| crystal | symmetry | system | functional | result |
|---|---|---|---|---|
| Cr3Mo3Ge2 | R32, #155 | periodic 1/1 multilayer | r2SCAN+rVV10 | mean atomic volume 13.4 Å^3/atom |
| LiPdAu | Imma, #74 | periodic 1/1 multilayer | PET-MAD-S 1.6 (machine-learned potential) | E_f -0.33 eV atom⁻¹ |
| Sn3Ge3S2Se2Te2 | Pmm2, #25 | periodic 1/1 multilayer | SG4 | E_f -0.24 eV atom⁻¹ |
| TaCo2 | Cmmm, #65 | - | SG4 | DOS near EF (about ±0.4 eV) 0.655 states/eV per atom |